At the r²SCAN level, Dy1 Na1 O8 Pd6 (Pm-3) shows a formation energy from the elements of -1.3 eV per atom.